Relaxed structures from a DFT study of Si on C's site near the interface of nitrided SiO2 on the polar faces of 4H-SiC

They can include metastable forms and reference structures, such as a clean host or a free molecule. Learned potentials proposed many of the starting structures, and made any amorphous part.

A periodic cell (C82H3N13O62Si123, charge +3, net moment 1 μB), relaxed in r2SCAN:
283
Lattice="11.0972 0 0 -0.4268 11.089 0 -0.4669 -0.38 26.8402" pbc="T T T"
Si 5.112 7.88 0.217
C 8.022 0.725 0.529
C 6.439 6.485 0.557
C 2.049 2.064 0.701
C 0.255 7.952 0.661
N 5.465 9.562 0.734
C 10.165 2.962 0.777
N 5.028 1.388 0.913
N 4.22 4.305 0.944
C 1.258 5.082 0.877
N 8.425 8.802 0.858
N 2.489 10.254 0.94
N 10.574 10.984 0.896
N 7.119 3.614 0.968
N 9.29 5.826 0.988
C 3.65 7.406 1.21
Si 7.165 10.03 1.191
Si 1.598 0.336 1.343
Si 9.759 1.159 1.285
Si 6.708 1.91 1.329
Si 3.768 2.605 1.326
Si 8.097 7.084 1.32
Si 2.082 8.546 1.316
Si 10.098 9.306 1.288
Si 4.153 10.776 1.308
Si 0.795 3.35 1.414
Si 8.81 4.142 1.406
Si 5.863 4.786 1.374
Si 3.002 5.574 1.362
Si -0.119 6.255 1.445
Si 4.723 7.745 2.775
C 7.124 10.059 3.14
C 1.575 0.389 3.245
C 9.685 1.148 3.2
C 6.721 1.858 3.229
C 3.714 2.615 3.24
C 7.986 7.047 3.22
C 1.907 8.528 3.246
C 10.097 9.256 3.207
C 4.146 10.777 3.223
C 0.734 3.332 3.288
C 8.835 4.096 3.284
C 5.874 4.812 3.271
C 2.842 5.533 3.291
C -0.12 6.294 3.308
Si 6.825 8.345 3.84
Si 8.837 10.519 3.838
Si 6.276 0.159 3.88
Si 3.262 0.917 3.884
Si 0.289 1.616 3.881
Si 8.413 2.365 3.882
Si 5.431 3.062 3.889
Si 2.418 3.809 3.919
Si 10.544 4.568 3.916
Si 7.566 5.326 3.911
Si 1.57 6.79 3.927
Si 9.701 7.546 3.892
Si 0.663 9.776 3.892
Si 4.513 5.813 4.016
Si 3.49 9.21 3.984
C 6.673 8.287 5.728
C 8.815 10.489 5.743
C 6.263 0.146 5.776
C 3.28 0.885 5.779
C 0.288 1.612 5.774
C 8.405 2.358 5.776
C 5.425 3.099 5.779
C 2.432 3.833 5.8
C 10.54 4.575 5.797
C 7.548 5.329 5.792
C 4.564 6.041 5.832
C 1.575 6.799 5.811
C 9.67 7.543 5.779
C 3.672 9.038 5.814
C 0.7 9.75 5.783
Si 1.565 0.383 6.408
Si 9.678 1.118 6.395
Si 6.706 1.868 6.418
Si 3.718 2.611 6.419
Si 0.719 3.337 6.414
Si 8.829 4.087 6.406
Si 5.864 4.811 6.447
Si 2.839 5.557 6.444
Si -0.147 6.305 6.415
Si 7.969 7.045 6.413
Si 4.976 7.79 6.407
Si 10.092 9.265 6.415
Si 7.113 10.013 6.403
Si 4.134 10.764 6.442
Si 1.963 8.519 6.455
C 1.573 0.374 8.284
C 9.677 1.109 8.272
C 6.696 1.869 8.305
C 3.723 2.61 8.294
C 0.723 3.342 8.292
C 8.816 4.095 8.277
C 5.841 4.823 8.32
C 2.862 5.566 8.308
C -0.149 6.316 8.289
C 7.965 7.053 8.301
C 4.978 7.785 8.293
C 1.987 8.52 8.335
C 10.102 9.266 8.305
C 7.112 9.996 8.292
C 4.128 10.74 8.322
Si -0.129 -0.1 8.941
Si 7.976 0.632 8.938
Si 2.023 2.087 8.899
Si 10.082 2.841 8.873
Si 7.128 3.594 8.948
Si 1.145 5.099 8.903
Si 9.254 5.809 8.938
Si 6.262 6.552 8.948
Si 8.399 8.777 8.944
Si 4.991 1.377 8.954
Si 4.135 4.33 8.961
Si 3.275 7.285 8.966
Si 0.272 8.026 8.965
Si 5.41 9.501 8.952
Si 2.417 10.246 8.969
C 10.072 2.842 10.721
C -0.12 -0.09 10.843
C 7.975 0.637 10.832
C 4.982 1.375 10.842
C 2.035 2.074 10.76
C 7.129 3.603 10.837
C 1.15 5.115 10.759
C 9.257 5.808 10.836
C 6.263 6.553 10.84
C 8.402 8.787 10.834
C 5.402 9.489 10.847
C 4.137 4.335 10.862
C 3.27 7.277 10.865
C 0.264 8.024 10.866
C 2.412 10.238 10.871
Si 0.712 3.348 11.167
Si 1.574 0.404 11.525
Si 9.695 1.153 11.453
Si 6.688 1.883 11.461
Si 3.691 2.611 11.485
Si 8.852 4.075 11.457
Si 5.852 4.831 11.496
Si 2.83 5.548 11.506
Si -0.138 6.286 11.507
Si 7.976 7.058 11.451
Si 4.973 7.759 11.511
Si 1.969 8.505 11.501
Si 10.104 9.291 11.493
Si 7.106 10.007 11.471
Si 4.127 10.736 11.479
C 0.732 3.323 12.89
C 9.718 1.173 13.346
C 6.679 1.887 13.321
C 7.992 7.064 13.309
C 3.684 2.617 13.382
C 8.898 4.051 13.37
C 5.9 4.835 13.402
C 2.818 5.505 13.432
C 4.963 7.723 13.424
C 1.963 8.487 13.375
C 10.107 9.318 13.394
C 7.103 10.011 13.351
C 4.133 10.716 13.361
C 1.585 0.417 13.502
C -0.134 6.252 13.45
Si 0.345 1.844 13.926
Si 2.2 3.744 13.919
Si -0.383 4.391 13.936
Si 7.654 5.341 13.947
Si 3.675 8.99 13.948
Si 6.248 0.166 13.974
Si 3.324 0.894 14.032
Si 8.396 2.365 13.956
Si 5.414 3.135 14.022
Si 9.666 7.595 13.982
Si 6.69 8.269 13.996
Si 8.794 10.559 13.972
Si 4.539 5.966 14.083
Si 1.557 6.742 14.104
Si 0.711 9.746 14.099
C 0.724 3.306 15.217
H 6.7 8.262 15.474
O 3.633 0.97 15.645
O 8.385 2.194 15.587
O 7.943 5.467 15.551
O 3.486 8.948 15.564
O 8.548 10.744 15.598
N 6.299 0.412 15.706
O 4.525 5.667 15.709
N 9.496 7.794 15.682
N 5.369 3.104 15.77
N 0.743 9.428 15.831
N 1.635 6.8 15.863
Si 7.92 0.757 16.232
Si 5.053 1.462 16.32
H 0.707 3.281 16.305
Si 2.142 8.437 16.325
Si 8.978 6.335 16.452
O 10.353 5.453 16.676
Si -0.62 8.786 16.722
Si 5.004 4.495 16.765
Si 0.609 6.25 17.177
O 6.124 5.193 17.706
O 0.035 7.68 17.724
O 7.91 0.873 17.805
O 8.217 6.794 17.766
O 2.618 8.395 17.839
O 9.784 9.712 17.841
O 4.906 1.499 17.926
O 3.928 3.917 17.867
Si 6.864 6.364 18.537
O 1.163 5.638 18.584
O 5.946 7.683 18.718
Si 4.009 2.57 18.788
O 0.279 0.664 18.89
O 2.527 1.981 19.01
Si 7.621 0.367 19.31
O 6.012 10.342 19.343
Si 10.021 10.467 19.251
Si 2.476 8.839 19.378
O 2.068 10.402 19.353
Si 1.737 0.725 19.604
Si 5.532 8.841 19.776
O 8.57 10.805 19.803
O 7.426 5.805 19.933
Si 0.684 6.357 20.002
O 3.944 8.77 20.041
O 10.143 6.2 20.09
O 1.429 7.816 20.089
O 7.415 1.702 20.191
O 4.683 2.754 20.233
O -0.368 9.784 20.581
Si 8.807 5.5 20.716
O 8.914 3.877 20.829
O 1.474 0.808 21.216
O 6.253 8.474 21.175
O 1.202 5.607 21.345
Si 7.941 2.696 21.366
Si 5.147 2.526 21.758
Si 0.24 10.625 21.852
O 6.557 3.303 21.991
O 5.395 0.972 22.19
O 8.57 6.085 22.197
O 7.576 10.534 22.156
O 8.749 1.881 22.519
Si 6.689 9.245 22.506
O 3.97 3.03 22.732
O 10.56 0.007 22.8
O 1.273 9.833 22.829
Si 1.363 5.756 22.933
Si 9.02 0.361 23.002
O 2.564 6.826 23.304
Si 7.769 6.672 23.433
O 7.572 8.26 23.401
O 5.411 9.738 23.371
O 1.816 4.319 23.494
Si 5.301 0.158 23.585
O 6.26 6.019 23.556
O 0.008 6.222 23.709
O 3.766 0.041 24.009
Si 3.161 3.605 23.98
Si 2.024 10.232 24.21
O 8.663 0.048 24.576
O 4.213 4.643 24.687
O 8.646 6.426 24.748
O 6.155 0.882 24.792
Si 5.328 5.76 24.815
Si 2.678 7.287 24.849
O 2.662 2.494 25.049
Si 10.186 6.072 25.04
O 2.443 8.872 24.988
O 1.521 0.066 25.166
O -0.042 2.117 25.192
O 8.289 2.419 25.347
O 4.456 7.187 25.348
O 10.102 4.484 25.438
Si 7.63 0.908 25.481
Si 1.436 1.611 25.649
Si 9.778 2.935 25.781
O 2.042 6.329 25.889
O 6.322 5.586 26.081
O -0.432 7.241 26.114
H 0.824 4.719 26.629

A periodic cell (C82H3N13O62Si123, charge +3, net moment 1 μB), relaxed in r2SCAN:
283
Lattice="11.0972 0 0 -0.4268 11.089 0 -0.4669 -0.38 26.8402" pbc="T T T"
Si 5.099 7.952 0.097
C 8.033 0.761 0.548
Si 5.934 4.896 0.562
N 5.474 9.626 0.647
C 2.072 2.1 0.697
C 0.261 7.979 0.67
C 10.166 2.994 0.806
N 5.055 1.43 0.909
N 4.272 4.359 0.896
C 1.252 5.107 0.89
N 8.437 8.835 0.886
N 2.51 10.286 0.934
N 10.591 11.013 0.907
N 7.124 3.683 1.023
N 9.249 5.878 1.019
C 6.25 6.779 1.04
C 3.637 7.456 1.144
Si 7.168 10.059 1.185
Si 1.623 0.365 1.343
Si 9.773 1.186 1.302
Si 3.808 2.649 1.314
Si 3.017 5.613 1.325
Si 2.109 8.575 1.318
Si 10.117 9.332 1.299
Si 4.187 10.798 1.272
Si 6.721 1.957 1.353
Si 0.807 3.374 1.424
Si 8.815 4.189 1.448
Si 8.065 7.148 1.408
Si -0.126 6.288 1.459
Si 5.082 7.4 2.45
C 7.157 10.063 3.147
C 1.614 0.396 3.244
C 9.716 1.16 3.214
C 6.756 1.864 3.237
C 3.747 2.618 3.227
C 2 8.52 3.244
C 10.154 9.265 3.22
C 4.211 10.744 3.194
C 0.763 3.337 3.297
C 8.867 4.115 3.314
C 2.87 5.529 3.278
C -0.09 6.31 3.32
C 8.039 7.08 3.302
C 5.904 4.802 3.565
Si 8.882 10.525 3.844
Si 6.324 0.162 3.877
Si 3.307 0.905 3.869
Si 0.326 1.622 3.888
Si 8.447 2.378 3.899
Si 5.458 3.042 3.883
Si 2.45 3.815 3.912
Si 10.583 4.578 3.931
Si 1.613 6.787 3.919
Si 9.751 7.564 3.932
Si 6.868 8.378 3.907
Si 3.589 9.175 3.926
Si 0.729 9.778 3.895
Si 7.623 5.351 3.964
Si 4.507 5.822 4.053
C 6.307 0.159 5.775
C 3.323 0.892 5.769
C 0.327 1.622 5.781
C 8.443 2.373 5.791
C 5.461 3.105 5.792
C 2.471 3.847 5.8
C 10.579 4.588 5.811
C 7.598 5.348 5.842
C 1.611 6.805 5.808
C 9.72 7.561 5.811
C 6.718 8.307 5.772
C 3.734 9.033 5.766
C 0.749 9.761 5.785
C 8.857 10.499 5.752
C 4.588 6.082 5.863
Si 1.607 0.394 6.407
Si 9.718 1.13 6.403
Si 6.745 1.88 6.426
Si 3.751 2.619 6.418
Si 0.757 3.348 6.42
Si 8.872 4.098 6.429
Si 5.894 4.83 6.45
Si -0.106 6.318 6.429
Si 8.018 7.067 6.444
Si 5.017 7.809 6.429
Si 2.012 8.525 6.437
Si 10.14 9.282 6.428
Si 7.157 10.033 6.422
Si 4.179 10.772 6.424
Si 2.868 5.571 6.457
C 1.61 0.385 8.285
C 9.713 1.121 8.281
C 6.73 1.88 8.312
C 3.756 2.619 8.295
C 0.758 3.353 8.299
C 8.853 4.105 8.296
C 5.872 4.836 8.326
C 2.894 5.576 8.318
C -0.112 6.326 8.301
C 8.003 7.068 8.325
C 5.013 7.8 8.309
C 2.029 8.53 8.325
C 10.141 9.282 8.315
C 7.149 10.013 8.307
C 4.163 10.745 8.31
Si -0.093 -0.087 8.949
Si 8.012 0.647 8.949
Si 2.056 2.097 8.902
Si 10.117 2.852 8.885
Si 1.178 5.109 8.913
Si 5.023 1.385 8.951
Si 7.159 3.607 8.956
Si 4.168 4.34 8.965
Si 9.29 5.821 8.953
Si 6.295 6.564 8.958
Si 3.309 7.297 8.971
Si 0.311 8.039 8.967
Si 8.437 8.793 8.957
Si 5.445 9.514 8.959
Si 2.452 10.255 8.964
C 10.1 2.853 10.733
C 8.006 0.65 10.842
C 5.01 1.383 10.841
C 2.063 2.085 10.763
C 7.157 3.615 10.845
C 1.178 5.125 10.768
C 9.286 5.819 10.848
C 6.29 6.564 10.848
C 8.432 8.799 10.844
C -0.092 -0.078 10.85
C 4.164 4.345 10.865
C 3.297 7.288 10.87
C 0.295 8.036 10.869
C 5.432 9.501 10.853
C 2.44 10.248 10.869
Si 0.741 3.358 11.176
Si 1.602 0.413 11.527
Si 9.723 1.164 11.464
Si 6.715 1.893 11.465
Si 3.719 2.621 11.485
Si 8.879 4.086 11.469
Si 5.877 4.841 11.501
Si 2.857 5.559 11.509
Si -0.112 6.297 11.514
Si 8.002 7.07 11.459
Si 4.999 7.77 11.516
Si 1.996 8.516 11.505
Si 10.133 9.302 11.501
Si 7.135 10.019 11.478
Si 4.154 10.745 11.48
C 0.753 3.334 12.899
C 6.701 1.897 13.325
C 8.011 7.074 13.314
C 9.741 1.184 13.358
C 3.706 2.626 13.382
C 8.918 4.063 13.384
C 5.917 4.843 13.405
C 2.839 5.515 13.433
C 4.984 7.733 13.43
C 1.984 8.497 13.378
C 10.128 9.328 13.401
C 7.127 10.02 13.357
C 4.154 10.723 13.361
C 1.606 0.426 13.502
C -0.116 6.264 13.455
Si 0.369 1.854 13.934
Si 2.224 3.755 13.923
Si -0.361 4.402 13.947
Si 6.269 0.174 13.973
Si 3.343 0.901 14.024
Si 8.416 2.375 13.967
Si 5.434 3.143 14.024
Si 7.666 5.352 13.952
Si 9.681 7.606 13.99
Si 6.709 8.28 14.002
Si 3.693 8.998 13.955
Si 8.815 10.569 13.983
Si 4.556 5.974 14.086
Si 1.574 6.751 14.101
Si 0.731 9.755 14.104
C 0.751 3.318 15.225
H 6.715 8.276 15.48
O 3.643 0.972 15.635
O 8.398 2.201 15.598
O 7.918 5.489 15.559
O 3.496 8.948 15.57
O 8.565 10.755 15.61
N 6.315 0.415 15.702
O 4.53 5.666 15.71
N 9.487 7.815 15.689
N 5.385 3.106 15.772
N 0.754 9.431 15.836
N 1.635 6.8 15.86
Si 7.93 0.765 16.241
Si 5.063 1.459 16.308
H 0.738 3.292 16.314
Si 2.15 8.434 16.327
Si 8.953 6.359 16.459
O 10.327 5.467 16.655
Si -0.617 8.802 16.727
Si 5.001 4.493 16.768
Si 0.59 6.251 17.157
O 6.099 5.204 17.725
O 0.026 7.68 17.717
O 7.896 0.882 17.815
O 8.183 6.808 17.774
O 2.624 8.37 17.842
O 4.892 1.474 17.907
O 3.916 3.897 17.852
O 9.804 9.725 17.855
Si 6.824 6.392 18.547
O 1.111 5.631 18.572
O 5.898 7.708 18.722
Si 3.983 2.539 18.756
O 0.217 0.697 18.945
O 2.494 1.966 18.976
Si 7.582 0.363 19.313
O 2 10.39 19.3
O 5.955 10.359 19.337
Si 9.987 10.472 19.279
Si 2.436 8.835 19.37
Si 1.704 0.723 19.599
Si 5.483 8.861 19.787
O 8.514 10.757 19.797
O 7.357 5.862 19.966
Si 0.598 6.377 19.962
O 10.053 6.218 20.051
O 1.371 7.822 20.068
O 3.894 8.789 20.062
O 7.378 1.685 20.212
O 4.675 2.679 20.194
O -0.402 9.8 20.616
Si 8.741 5.514 20.726
O 8.802 3.888 20.828
O 1.504 0.791 21.221
O 6.219 8.508 21.183
O 1.071 5.619 21.306
Si 7.853 2.699 21.389
Si 5.056 2.437 21.735
Si 0.228 10.645 21.874
O 6.44 3.257 22.016
O 5.353 0.903 22.212
O 8.554 6.058 22.232
O 7.573 10.55 22.174
O 8.684 1.912 22.546
Si 6.699 9.251 22.516
O 3.757 2.851 22.595
O 10.552 0.085 22.799
Si 1.202 5.737 22.893
O 1.238 9.838 22.867
Si 9.003 0.397 23.017
O 2.395 6.813 23.262
O 1.564 4.232 23.356
O 7.616 8.263 23.374
O 5.442 9.711 23.43
Si 7.753 6.673 23.459
Si 5.293 0.119 23.627
O 6.243 6.056 23.575
O -0.115 6.231 23.711
Si 2.949 3.555 23.777
O 3.77 -0.034 24.087
O 3.937 4.77 24.189
Si 1.999 10.193 24.255
O 8.661 0.071 24.592
Si 5.181 5.607 24.655
O 6.147 0.882 24.811
O 8.563 6.411 24.82
Si 2.604 7.208 24.811
O 2.585 2.523 24.976
O 2.389 8.798 25.009
Si 10.122 6.078 25.077
O 1.511 0.059 25.198
O -0.082 2.103 25.217
O 4.444 7.096 25.283
O 8.265 2.437 25.378
Si 7.623 0.921 25.5
O 10.075 4.493 25.473
Si 1.412 1.618 25.648
Si 9.757 2.943 25.811
O 5.846 4.768 25.838
O 2.042 6.204 25.849
O -0.43 7.247 26.12
H 0.803 4.733 26.642

A periodic cell (C82H3N13O62Si123, charge +4), relaxed in r2SCAN:
283
Lattice="11.0972 0 0 -0.4268 11.089 0 -0.4669 -0.38 26.8402" pbc="T T T"
Si 5.072 7.887 0.202
Si 5.943 4.76 0.419
C 8.004 0.709 0.543
C 3.268 7.287 0.542
C 2.059 2.076 0.681
C 0.202 7.96 0.655
N 5.423 9.538 0.712
C 10.153 2.958 0.798
N 4.271 4.304 0.831
N 8.414 8.816 0.843
N 5.038 1.375 0.904
C 1.267 5.07 0.864
C 6.309 6.654 0.863
N 2.474 10.259 0.913
N 10.571 10.99 0.894
N 7.132 3.612 0.961
N 9.269 5.833 0.987
Si 8.122 7.121 1.212
Si 7.125 10.022 1.192
Si 1.602 0.352 1.33
Si 9.748 1.153 1.295
Si 6.708 1.907 1.344
Si 3.799 2.605 1.296
Si 2.022 8.566 1.263
Si 10.091 9.322 1.28
Si 4.152 10.753 1.284
Si 0.796 3.341 1.407
Si 8.801 4.135 1.428
Si 3.027 5.522 1.361
Si -0.114 6.259 1.441
Si 6.125 6.55 2.651
C 7.119 10.039 3.147
C 1.604 0.39 3.227
C 9.703 1.14 3.205
C 6.738 1.882 3.231
C 3.753 2.634 3.208
C 7.938 7.036 3.231
C 2.03 8.486 3.187
C 10.129 9.238 3.194
C 4.192 10.724 3.197
C 0.769 3.34 3.279
C 8.858 4.09 3.3
C 2.922 5.583 3.263
C -0.105 6.29 3.298
C 5.901 4.924 3.451
Si 6.295 0.173 3.893
Si 3.299 0.913 3.878
Si 0.32 1.615 3.892
Si 8.438 2.351 3.91
Si 5.458 3.107 3.88
Si 2.459 3.817 3.915
Si 10.582 4.558 3.938
Si 1.604 6.79 3.92
Si 9.741 7.545 3.917
Si 0.722 9.769 3.879
Si 8.87 10.514 3.856
Si 6.863 8.413 3.999
Si 3.539 9.2 3.968
Si 7.651 5.251 4.07
Si 4.484 5.86 4.162
C 8.846 10.492 5.748
C 6.296 0.157 5.777
C 3.316 0.896 5.763
C 0.321 1.616 5.772
C 8.436 2.365 5.79
C 5.457 3.121 5.771
C 2.468 3.853 5.79
C 10.571 4.576 5.804
C 1.599 6.8 5.797
C 9.695 7.545 5.781
C 6.714 8.295 5.812
C 3.718 9.028 5.778
C 0.742 9.746 5.761
C 7.604 5.334 5.884
C 4.571 6.084 5.92
Si 1.6 0.388 6.415
Si 9.713 1.125 6.42
Si 6.732 1.885 6.441
Si 3.751 2.623 6.429
Si 0.754 3.34 6.433
Si -0.119 6.305 6.438
Si 10.129 9.274 6.432
Si 4.168 10.779 6.447
Si 8.879 4.077 6.472
Si 5.888 4.818 6.498
Si 2.843 5.566 6.498
Si 8.018 7.054 6.489
Si 5 7.815 6.483
Si 1.993 8.516 6.461
Si 7.151 10.044 6.457
C 1.603 0.38 8.277
C 9.707 1.116 8.281
C 6.722 1.881 8.312
C 3.75 2.62 8.291
C 0.752 3.349 8.294
C 8.851 4.097 8.313
C 5.865 4.833 8.347
C 2.879 5.574 8.335
C -0.123 6.324 8.296
C 7.998 7.065 8.341
C 5.004 7.804 8.332
C 2.019 8.526 8.328
C 10.133 9.274 8.306
C 7.142 10.014 8.318
C 4.154 10.745 8.315
Si 2.05 2.094 8.913
Si 10.115 2.845 8.907
Si 1.164 5.104 8.934
Si -0.099 -0.09 8.961
Si 8.005 0.652 8.969
Si 5.014 1.389 8.969
Si 7.153 3.603 8.984
Si 4.154 4.337 8.992
Si 9.285 5.816 8.979
Si 6.286 6.564 8.989
Si 3.294 7.296 9
Si 0.3 8.036 8.984
Si 8.43 8.794 8.98
Si 5.435 9.521 8.987
Si 2.442 10.255 8.982
C 10.1 2.848 10.741
C 8.002 0.651 10.848
C 5.005 1.384 10.845
C 2.056 2.085 10.761
C 1.169 5.122 10.776
C -0.096 -0.081 10.851
C 7.152 3.613 10.856
C 4.156 4.344 10.875
C 9.282 5.817 10.859
C 6.284 6.563 10.86
C 3.29 7.288 10.881
C 0.289 8.034 10.873
C 8.427 8.799 10.852
C 5.427 9.504 10.864
C 2.436 10.247 10.873
Si 0.744 3.348 11.191
Si 1.6 0.412 11.534
Si 9.723 1.158 11.476
Si 6.712 1.889 11.478
Si 3.714 2.616 11.496
Si 8.88 4.079 11.484
Si 5.875 4.837 11.516
Si 2.852 5.555 11.525
Si -0.113 6.293 11.531
Si 8.001 7.067 11.474
Si 4.996 7.771 11.531
Si 1.994 8.516 11.518
Si 10.131 9.3 11.512
Si 7.133 10.018 11.492
Si 4.151 10.745 11.493
C 0.743 3.346 12.909
C 6.694 1.9 13.333
C 8.004 7.077 13.324
C 9.736 1.187 13.363
C 3.697 2.627 13.388
C 8.91 4.069 13.39
C 5.909 4.848 13.411
C 2.831 5.521 13.442
C 4.976 7.741 13.435
C 1.976 8.506 13.386
C 10.121 9.332 13.407
C 7.121 10.026 13.365
C 4.147 10.73 13.367
C 1.6 0.433 13.506
C -0.122 6.273 13.466
Si 0.369 1.855 13.935
Si 2.224 3.753 13.923
Si -0.364 4.402 13.944
Si 6.265 0.176 13.977
Si 3.341 0.903 14.027
Si 8.414 2.375 13.965
Si 5.43 3.143 14.019
Si 7.663 5.35 13.956
Si 9.681 7.605 13.991
Si 6.706 8.282 14.005
Si 3.691 9.003 13.955
Si 8.812 10.571 13.984
Si 4.555 5.98 14.08
Si 1.576 6.755 14.103
Si 0.727 9.761 14.101
C 0.751 3.317 15.229
H 6.71 8.277 15.484
O 3.639 0.978 15.643
O 8.394 2.207 15.599
O 7.926 5.485 15.565
O 3.492 8.966 15.571
O 8.56 10.757 15.614
N 6.309 0.421 15.712
O 4.539 5.691 15.709
N 9.49 7.811 15.694
N 5.378 3.115 15.771
N 0.742 9.447 15.841
N 1.639 6.819 15.868
Si 7.926 0.771 16.236
Si 5.058 1.471 16.31
H 0.738 3.289 16.318
Si 2.144 8.458 16.321
Si 8.967 6.351 16.457
O 10.344 5.469 16.673
Si -0.624 8.805 16.725
Si 5 4.509 16.751
Si 0.601 6.269 17.158
O 6.099 5.202 17.728
O 0.028 7.695 17.731
O 7.902 0.891 17.815
O 3.899 3.933 17.834
O 8.21 6.79 17.786
O 2.615 8.427 17.842
O 4.888 1.505 17.918
O 9.771 9.72 17.856
Si 6.841 6.382 18.535
O 1.13 5.663 18.586
Si 3.987 2.589 18.746
O 5.936 7.714 18.716
O 0.262 0.686 18.901
O 2.509 2.014 19.023
Si 7.608 0.399 19.317
Si 9.998 10.491 19.252
Si 2.467 8.872 19.372
O 2.063 10.436 19.373
O 6.003 10.369 19.381
Si 1.722 0.753 19.605
O 8.986 -0.242 19.828
Si 5.516 8.861 19.777
O 7.37 5.841 19.961
Si 0.618 6.43 19.953
O 10.077 6.26 20.077
O 1.402 7.864 20.084
O 3.928 8.79 20.056
O 7.395 1.736 20.207
O 4.69 2.789 20.183
O -0.395 9.803 20.59
Si 8.76 5.55 20.722
O 8.867 3.928 20.891
O 1.456 0.834 21.226
O 6.228 8.473 21.188
O 1.097 5.687 21.323
Si 7.894 2.73 21.388
Si 5.103 2.532 21.702
Si 0.213 10.652 21.842
O 6.492 3.328 22.013
O 5.4 0.993 22.16
O 8.548 6.152 22.217
O 7.551 10.531 22.183
O 8.689 1.9 22.55
Si 6.642 9.255 22.514
O 3.838 2.964 22.624
O 10.541 0.039 22.808
O 1.249 9.853 22.833
Si 1.164 5.747 22.901
Si 8.996 0.378 23.002
O 1.533 4.243 23.36
Si 7.694 6.689 23.433
O 2.343 6.812 23.383
O 5.346 9.759 23.358
O 6.196 6.012 23.499
O 7.48 8.271 23.466
Si 5.282 0.196 23.553
O -0.149 6.213 23.733
Si 2.929 3.577 23.771
O 3.735 0.157 23.96
Si 2.036 10.3 24.165
O 3.801 4.854 24.294
O 8.653 0.051 24.587
Si 5.173 5.562 24.605
O 6.131 0.88 24.793
O 8.485 6.383 24.814
Si 2.808 7.391 24.777
O 2.599 8.958 24.925
O 2.562 2.545 24.97
Si 10.042 6.049 25.059
O 1.522 0.067 25.173
O -0.094 2.095 25.208
O 4.514 7.101 25.294
O 8.243 2.41 25.381
Si 7.603 0.892 25.479
O 10.033 4.471 25.474
Si 1.402 1.618 25.63
O 5.848 4.611 25.698
Si 9.732 2.912 25.797
O 2.198 6.607 26.064
O -0.442 7.19 26.101
H 0.822 4.69 26.612
